LDA predicts that MgY$_2$Au (P4/mmm) has an enthalpy of formation of -0.51 eV per atom. PBEsol predicts that CuPS$_3$ (P4$_2$/mnm) (uniaxially strained by +1.2% along [001]) (remark: without LO-TO splitting) has a top zone-centre optical mode of 558 cm-1. LDA gives B20 nickel monosilicide (ε$_{biax}$ = -3% in the (001) plane) a frequency of the lowest Γ-point optical mode (negative values denote imaginary frequencies) of 86.55 cm-1. r2SCAN+D3(BJ) predicts that HfZr$_3$I$_8$ (R3m) has a V/N of 30.7 Å^3/atom. PBEsol gives Mg$_3$Mo$_2$WRh$_6$ (Cmmm) an enthalpy of formation of -0.31 eV per atom. HSE06 gives Pd2Ni4Zn5Cd (I4/mmm) a V/N of 13.1 Å^3/atom. r2SCAN+D3(BJ)-ATM predicts that BaPdO$_3$ (C2/m) (remark: doubtful) has a harmonic average of the effective mass of holes over crystal directions of 2.412 m_0. r2SCAN predicts that MgZrCu$_4$ (F$\bar{4}$3m) has a unit cell dimension a of 7.005 Å, a theoretical density of 7.144 g/cm^3 and a mean NN distance of 2.614 Å. PBEsol predicts that Al$_2$ZrTi (P4mm) has an elastic modulus C$_{13}$ of 88.18 GPa, an elastic modulus C$_{33}$ of 143.3 GPa, an elastic modulus C$_{44}$ of 45.68 GPa, a ħω_p (directional average) of 4.092 eV, an ab-plane unscreened plasma frequency of 4.614 eV and a c-axis Drude plasma frequency of 2.767 eV. HSE06+D3(BJ) gives Al$_2$TeSeAt$_2$ (P$\bar{1}$) a V/N of 32.8 Å^3/atom. PET-OMAD-S (machine-learned potential) predicts that LaScCu2 (Fm-3m) (remark: without LO-TO splitting) has a top zone-centre optical mode of 159 cm-1. LDA (VWN) gives LiTaO2 (P63/mmc) an electron effective mass m* of 1.41 m_0. optB86b-vdW gives Y$_3$Al$_2$InN$_6$ (C2/m) a calculated energy band gap of 1.09 eV. HSE06 gives NiCu3Mg2 (P-3m1) an enthalpy of formation of 0.18 eV per atom. HISS predicts that SrCaZnTe$_3$ (Cmcm) has a calculated energy band gap of 2.58 eV. CHGNet 0.3.0 (machine-learned potential) predicts that LiRuF$_6$ (P312) (+3% equibiaxial strain in (11$\bar{2}$0), other strain components zero) has an elastic strain energy of 3.465 meV/atom and a mean biaxial stress (tension positive) of 1.319 GPa. r2SCAN predicts that Cd$_2$HgZnSe$_4$ (Cm) (+1.6% equibiaxial strain in (001), other strain components zero) (remark: without LO-TO splitting) has a top zone-centre optical mode of 192 cm-1. PBEsol gives FrCsAt$_2$ (P4/mmm) (+1.6% equibiaxial strain in (001), other strain components zero) an elastic strain energy of 2.216 meV/atom and a mean biaxial stress (tension positive) of 0.426 GPa. HSE06 predicts that SrGe$_2$Br$_6$ (C2/m) (remark: doubtful: it includes the strain energy of another functional's geometry) has an enthalpy of formation of -1.17 eV per atom. PBEsol predicts that Cs$_5$AuI$_4$ (I4/mmm) has a Debye temperature from elastic wave velocities of 90.36 K. LDA predicts that Mo$_2$P$_3$ (P$\bar{6}$m2) (ε$_{biax}$ = +2.25% in the (0001) plane) has a V/N of 15.5 Å^3/atom. PBEsol gives A15 V$_3$Al (uniaxially strained by +1.5% along [110]) (remark: doubtful: the cells may differ in a second way, such as a distortion that only some of them made, so their differences needn't come from the stated change; without LO-TO splitting) a top zone-centre optical mode of 366 cm-1. PBEsol predicts that GaTaSe$_4$ (P2/c) has a B$_0$ of 35 GPa. PBEsol gives Ti$_2$Mo$_2$N$_3$ (C2/m) a B$_0$ of 232 GPa.